Crystal, Case, Method, Remark, Result
freestanding (111)-oriented cubic Fm-3m HfO2 thin film with a thickness of 4 cation layers, "adsorbates: none, symmetry: constrained", r2SCAN on r2SCAN+rVV10 geometries, not checked against measurements; keeps its phase only while its symmetry is held, surface energy per unit area (mean of both faces) 1.09 J/m²; relative energy ΔE referenced to monoclinic P21/c bulk 606.1 meV per cation; absolute electrostatic potential energy difference between the vacuum regions on either side of the slab 0.00 eV
a free-standing (111) film of 5 cation layers cut from non-polar orthorhombic (Pbcn) ZrO2, "indexed on a 5.0 × 5.6 × 5.2 Å cell, bare", LDA on r2SCAN+rVV10 geometries, not checked against measurements; the Pbcn crystal isn't quite a minimum; it may have no barrier to the lower form; only metastable, surface energy per unit area (mean of both faces) 1.45 J/m²; relative energy ΔE referenced to monoclinic P21/c bulk 635.5 meV per cation; absolute electrostatic potential energy difference between the vacuum regions on either side of the slab 0.00 eV
a free-standing (110) film of 6 cation layers cut from tetragonal (P42/nmc) Hf0.5Zr0.5O2, "indexed on a 3.6 × 3.6 × 5.2 Å cell, Hf and Zr in alternate planes, at -3% biaxial strain, bare", HSE06 on r2SCAN+rVV10 geometries, not checked against measurements; it may have no barrier to the lower form; only metastable, "surface energy per unit area (mean of both faces, relative to the equally strained crystal) 1.58 J/m²; total energy referenced to the zero-strain bulk monoclinic phase (space group P21/c) 620.0 meV per cation; absolute electrostatic potential energy difference between the vacuum regions on either side of the slab 0.01 eV"